Calculated properties

Crystal, System, Method, Remark, Ground-state-site segregation energy from an interstitial site in bulk RuAl (negative if energetically favourable) [eV]
fluorine interstitial at the coincident-site interface joining RuAl(110) to the N-terminated TiN(111) face, "1 solute per 1.64 nm², 13:21 surface unit cell match, twist angle 11.3°, TiN strain 1.7% and -1.2%", DFT (r2SCAN), "not checked against measurements; an idealized interface, with no sites tried inside the TiN; a lower, rearranged form isn't counted", -1.70
interstitial H at the coincidence interface of RuAl(110) with Ta-terminated WC-type TaN(0001), "one solute atom per 1.51 nm², matched at 6:10 surface cells, rotated by 24.7°, TaN strained by 1.6% and -0.5%", DFT (r2SCAN), "not checked against measurements; an idealized interface, with no sites tried inside the TaN", -0.42
"RuAl (CsCl prototype), Σ5 (210)[001] symmetric tilt grain boundary, interstitial C", one segregated atom for every 1.19 nm² of boundary, RPBE, not checked against measurements, -0.63
N interstitial at the coincidence-lattice interface between RuAl(110) and Ti(0001), "one impurity atom per 1.26 nm², near-coincidence match of 10:18 surface cells, in-plane rotation 5.3°, misfit accommodated by straining the titanium -2.2% and -4.2%", DFT (r2SCAN), "not checked against measurements; an idealized interface, with no sites tried inside the Ti", -2.44